DFT results

Q: What does ωB97M-V//ωB97X-D3(BJ) give for the reactant complex of the gas-phase addition W((CH3)3CN)2(N(CH3)2)2 + N2H4 → W((CH3)3CNH)((CH3)3CN)(N(CH3)2)2(NH2NH) (spin singlet) (remark: not checked against measurements)?
A: The 298 K enthalpy referenced to the isolated reactants is -25.0 kJ/mol.

Task: estimate the r2SCAN-D4//ωB97X-D3(BJ) result for the reactant complex of the gas-phase ligand exchange NiCp(NO) + AlH3 → NiH(NO) + AlH2Cp (spin singlet) (remark: not checked against measurements; spin-contaminated).
Answer: 298 K enthalpy referenced to the isolated reactants -36.7 kJ/mol

Task: estimate the r2SCAN-D4//ωB97X-D3(BJ) result for the product complex of the vapor-phase ligand redistribution Ti(CH$_3$)$_2$Cl$_2$ + Al(CH$_3$)$_3$ → Ti(CH$_3$)$_3$Cl + Al(CH$_3$)$_2$Cl (spin singlet) (remark: not checked against measurements).
Answer: 298 K enthalpy referenced to the isolated reactants -47.6 kJ/mol

Q: What does r2SCAN-D4//ωB97X-D3(BJ) give for the reactant complex (RC) of the protolysis WOF$_4$(g) + CH$_3$CH$_2$OH(g) → WO(CH$_3$CH$_2$O)F$_3$(g) + HF(g) (spin singlet) (remark: not checked against measurements)?
A: The 298 K enthalpy referenced to the isolated reactants is -87.6 kJ/mol.

Task: estimate the PW6B95-D3(BJ)//ωB97X-D3(BJ) result for the reactant complex of the gas-phase ligand exchange Co(tmeda)Cl2 + Zn(C2H5)2 → Co(tmeda)(C2H5)Cl + Zn(C2H5)Cl (quartet; tmeda: tetramethylethylenediamine) (remark: not checked against measurements).
Answer: 298 K enthalpy referenced to the isolated reactants -50.4 kJ/mol

Task: estimate the r2SCAN-D4//ωB97X-D3(BJ) result for the reactant complex of the gas-phase protolysis Ta(CH3)3Cl2 + CH3CH2OH → Ta(CH3CH2O)(CH3)3Cl + HCl (singlet) (remark: not checked against measurements).
Answer: 298 K enthalpy referenced to the isolated reactants -31.2 kJ/mol

Task: estimate the PW6B95-D3(BJ)//ωB97X-D3(BJ) result for an intermediate of the gas-phase ligand exchange Cu(dmap)2 + SiH2I2 → Cu(dmap)I + SiH2IOCH(CH2N(CH3)2)(CH3) (doublet, with both the old and the new bonds; dmap: 1-dimethylamino-2-propoxide) (remark: not checked against measurements).
Answer: 298 K enthalpy referenced to the isolated reactants -77.1 kJ/mol

Task: estimate the PW6B95-D3(BJ)//ωB97X-D3(BJ) result for the pre-reaction complex of the gas-phase insertion MoBr$_4$ + SiCl$_2$ → Mo(SiBrCl$_2$)Br$_3$ (spin triplet) (remark: not checked against measurements).
Answer: 298 K enthalpy referenced to the isolated reactants -37.6 kJ/mol

Task: estimate the r2SCAN-D4//ωB97X-D3(BJ) result for the reactant complex of the gas-phase ligand exchange SiH(N(CH3)2)3 + Zn(C2H5)2 → SiH(CH2CH3)(N(CH3)2)2 + Zn(N(CH3)2)(C2H5) (spin singlet) (remark: not checked against measurements).
Answer: 298 K enthalpy referenced to the isolated reactants -40.0 kJ/mol

Task: estimate the PW6B95-D3(BJ)//ωB97X-D3(BJ) result for the reactant complex of the gas-phase protolysis WHCp2Cl + HCl → WCp2Cl2 + H2 (spin singlet) (remark: not checked against measurements).
Answer: 298 K enthalpy referenced to the isolated reactants -33.6 kJ/mol

Task: estimate the ωB97M-V//ωB97X-D3(BJ) result for the product complex of the vapor-phase ligand redistribution Pt(CH$_3$)$_2$(CO)$_2$ + AlH$_3$ → PtH(CH$_3$)(CO)$_2$ + AlH$_2$(CH$_3$) (spin singlet) (remark: not checked against measurements).
Answer: 298 K enthalpy referenced to the isolated reactants -91.9 kJ/mol

Task: estimate the PBE0-D3(BJ)//ωB97X-D3(BJ) result for the reactant-side complex (gas-phase ligand exchange, Mo(CH$_3$)Cl$_4$ + Al(CH$_3$)$_3$ → Mo(CH$_3$)$_2$Cl$_3$ + Al(CH$_3$)$_2$Cl) (doublet state) (remark: not checked against measurements).
Answer: 298 K enthalpy referenced to the isolated reactants -38.4 kJ/mol

Task: estimate the PW6B95-D3(BJ)//ωB97X-D3(BJ) result for the reactant complex (RC) of the protolysis ScCl$_3$(g) + CH$_3$SH(g) → Sc(CH$_3$S)Cl$_2$(g) + HCl(g) (spin singlet) (remark: not checked against measurements).
Answer: 298 K enthalpy referenced to the isolated reactants -108.9 kJ/mol

Q: What does ωB97M-V//ωB97X-D3(BJ) give for the product complex of the gas-phase abstraction Ru(C6H6)(chd) + F → Ru(cyclo[CH2CHCHCHCHCH])(C6H6) + HF (doublet; chd: 1,3-cyclohexadiene) (remark: not checked against measurements)?
A: The 298 K enthalpy referenced to the isolated reactants is -238.2 kJ/mol.

Q: What does PW6B95-D3(BJ)//ωB97X-D3(BJ) give for the reactant complex of the gas-phase abstraction Cu(P(CH3)3)(acac) + NH2 → Cu(P(CH2)(CH3)2)(acac) + NH3 (doublet; acac: acetylacetonate) (remark: not checked against measurements)?
A: The 298 K enthalpy referenced to the isolated reactants is -109.5 kJ/mol.

Q: What does r2SCAN-D4//ωB97X-D3(BJ) give for the reactant complex of the gas-phase ligand exchange TaBr5 + SiH(CH3)3 → TaHBr4 + SiBr(CH3)3 (singlet) (remark: not checked against measurements)?
A: The 298 K enthalpy referenced to the isolated reactants is -45.7 kJ/mol.